Simulation summary

Compound; System; Theory; Remark; Stable charge with the Fermi level at the VBM of amorphous InGaZnO4 [e]; Stable charge with the Fermi level at the CBM of amorphous InGaZnO4 [e]
oxygen-vacancy–nitrogen complex near the amorphous SiO2/amorphous InGaZnO4 interface (model no. 2); within non-crystalline SiO2, 1.7 Å from interface no. 1; HSE; "one site in one model; shallow levels aren't counted"; 2; -1